DFT results

* α-cristobalite SiO2(101) slab with 4.9 single Si–OH groups per square nanometer of surface, reaction B-O-H* + Ti(OMe)4 → B-O-Ti(OMe)3* + MeOH (next cycle's ligand exchange; following O-H* + BCl3 → O-BCl2* + HCl and then O-BCl2* + H2O → O-BCl(OH)* + HCl and then O-BCl(OH)* + H2O → O-B(OH)2* + HCl; the grafted B is bonded to one O of the surface), A_cell = 1.63 nm²: r2SCAN+rVV10 vibrational zero-point contribution to the energy barrier from the adsorbed state -0.11 eV, zero-point energy correction to the transition-state energy relative to the separated reactants -0.09 eV, ZPE correction to the pre-reaction adsorption energy 0.01 eV, ZPE contribution to ΔE_rxn (separated products relative to separated reactants) -0.04 eV
* Ge(111) surface with each topmost Ge atom bonded to one H atom, etch step (*Ge)SiBr3 → *GeBr + SiBr2(g) (SiBr2 leaving), A_cell = 1.25 nm²: r2SCAN+rVV10 (remark: the saddle may be that of another motion) zero-point contribution to the activation barrier -0.04 eV